First-principles data

Mo₃S₄Se₂, neutral vacancy on the S sublattice (VS) (site 2 of 4) in a sheet, 27-atom cell by HSE06@PBE -> calculated widest gap near the Fermi level 1.600 eV, calculated gap between filled and empty levels 1.600 eV
TiSiC₂ (R3m) by DFT (LDA) -> calculated widest gap near the Fermi level 1.214 eV, calculated gap between filled and empty levels 1.214 eV
RbNa₂BO₃ (Pmmn), B-site Ge (GeB), 1 in 4 by HSE06@PBE -> calculated widest gap near the Fermi level 1.829 eV, calculated gap between filled and empty levels 1.802 eV, net spin moment of the cell 1 μB, largest spin moment on one atom 0.133 μB
Cu₂InGaO₄ (Pmma), neutral vacancy on the O sublattice (VO) (next to 1 Cu, 2 Ga and 1 In), 32-atom cell by r2SCAN+rVV10 -> calculated widest gap near the Fermi level 1.225 eV, calculated gap between filled and empty levels 1.225 eV